{"formula": "NbMoS₃Se", "sg": "P3m1", "case": "under 1.5 GPa", "xc": "DFT (LDA)", "D(E) averaged from about 0.2 eV below to about 0.2 eV above E_F [states/eV per atom]": 0.458}
{"formula": "Ba2SnNbO6", "sg": "P4/mmm", "xc": "DFT-PBEsol", "remark": "doubtful", "D(E) averaged from about 0.2 eV below to about 0.2 eV above E_F [states/eV per atom]": 0.248}
{"formula": "CuInTe2", "sg": "C2/m", "case": "+1% biaxial strain in the (100) plane, other dimensions held", "xc": "PBE+D4", "D(E) averaged from about 0.2 eV below to about 0.2 eV above E_F [states/eV per atom]": 0.650, "average Fermi velocity [10⁵ m/s]": 5.919, "strain-induced change in total energy [meV/atom]": 2.155, "average in-plane stress (σ_xx + σ_yy)/2 (tensile > 0) [GPa]": 1.306}
{"formula": "WAl2", "sg": "Cmmm", "xc": "LAK", "D(E) averaged from about 0.2 eV below to about 0.2 eV above E_F [states/eV per atom]": 0.551}